hcp rhenium (space group #194) was studied in EAM (force field) (remark: without LO-TO splitting), where its maximum zone-center phonon frequency (no LO-TO splitting) equals 249 cm⁻¹.
C2GaV (space group #156) (+4.5% [0001] uniaxial strain) was studied in DFT (r2SCAN) (remark: doubtful: it relaxed to a cell whose proportions differ from the given one's by over 8%), where its D(E) averaged from about 0.2 eV below to about 0.2 eV above EF equals 0.235 states/eV per atom, its strain energy Es equals 7.935 meV per atom and its uniaxial tensile stress (negative in compression) equals 4.581 GPa.
ThNi2 (space group Fd-3m) was studied in AM05, where its Voigt-Reuss-Hill Poisson ratio ν_VRH equals 0.349, its vL (polycrystal) equals 4.109 km s⁻¹, its polycrystalline transverse sound velocity equals 1.979 km s⁻¹ and its θD from the mean sound velocity equals 265.1 K.
Within DFT-PBEsol, barium iron tantalate (Ba2FeTaO6) (space group #123) (remark: not the ground state) is found to have a formation enthalpy of -2.69 eV atom⁻¹.
Cd4SSe3 (space group Pmmm) was studied in DFT-PBE, where its D(E) averaged from about 0.2 eV below to about 0.2 eV above EF equals 0.143 states/eV per atom.
Measurements on GeO2 (rutile structure, P42/mnm) at ambient pressure find a C11 of 337.2 GPa (298 K) and a C13 of 187.4 GPa (298 K). Measurements on GeO2 (tetragonal, P42/mnm) at ambient pressure find a shear modulus of 150 GPa and a Young's modulus of 378 GPa (isotropic average). Within PBE+D3(BJ), rutile germanium dioxide (at 8 GPa) is found to have a reciprocal of the direction-averaged inverse hole effective mass of 1.282 m₀, a VRH shear modulus G of 132.8 GPa, a VRH Young's modulus of 340.2 GPa, an elastic constant C11 of 318.7 GPa and an elastic constant C13 of 184.2 GPa.
Within WC, GaZn5 (space group #187) (remark: doubtful: the k-mesh, or the interpolation on it, may be too coarse) is found to have a D(E) averaged from about 0.2 eV below to about 0.2 eV above EF of 0.231 states/eV per atom.
GaSeTeTl (space group #187) was studied in DFT (LDA) (remark: doubtful: it includes the strain energy of another functional's geometry), where its formation enthalpy equals -0.21 eV atom⁻¹.